First-principles data

C18H10Cl2N2O4 (space group P21/c, No. 14) / BEEF-vdW / lowest optical phonon at the zone centre (negative if imaginary) 28.50 cm⁻¹
Zn3Rh4P (space group I4/mmm, No. 139) / r2SCAN / density 10.19 g/cm³ / mean distance to the nearest neighbour 2.534 Å / lattice constant a 4.168 Å / lattice constant c 11.98 Å / mean distance from the P site to its 8 nearest neighbours 2.514 Å
Ta (tantalum) (space group Fm-3m, No. 225) / WC (remark: doubtful: it includes the strain energy of another functional's geometry) / energy relative to the Cccm structure 150.7 meV/atom
Al8As7Sb (space group R3) / PBEsol (remark: without LO-TO splitting) / highest zone-center phonon 342 cm-1
ordered Sn0.6Ge0.1Si0.3 (space group R3m, No. 160), +3% equibiaxial strain in (0001) / r2SCAN (remark: doubtful: the k-mesh, or the interpolation on it, may be too coarse) / density of states within about 0.2 eV of the Fermi level 0.076 states/eV per atom
AlFe2LaO6 (space group P4/mmm, No. 123) / PBEsol (remark: doubtful) / formation energy -1.79 eV/atom
LuTaN2O (space group P4mm), at 10 GPa / PBEsol / elastic constant C13 142.5 GPa / elastic constant C33 233.5 GPa / elastic constant C44 20.70 GPa / Poisson's ratio (Hill average) 0.377
ordered VPtSe3.5Te0.5 (space group P3m1, No. 156), ferromagnetic order / vdW-DF2 / density of states within about 0.4 eV of the Fermi level 0.493 states/eV per atom / spin polarisation near the Fermi level 70.82 % / largest spin moment on one atom 1.440 μB